Within transition-state theory on optB88-vdW//r²SCAN+rVV10 (no better than guessing on published processes), the initial uptake of RuO4 after the inhibitor HCOOH (100 Pa; a full layer wherever it stays) on bare TiN(100) surface relative to an amorphous Si3N4 surface with NH2 and NH densities of 4.3 and 4.3 nm⁻² (precursor at 10 Pa) (remark: r2SCAN+rVV10 missed its lab check on sticking probabilities; first steps on ideal surfaces, not a film's selectivity; one patch of a glass that a learned potential made; the slab has a lower form; this approach missed its lab check on selectivity; uptake on Si3N4 may be too low) is found to have a log10 of the uptake rate on TiN(100) over that on Si3N4 (150 °C) of 4.7, a log10 of the uptake rate on TiN(100) over that on Si3N4 (250 °C) of 3.7 and a log10 of the uptake rate on TiN(100) over that on Si3N4 (350 °C) of 3.1.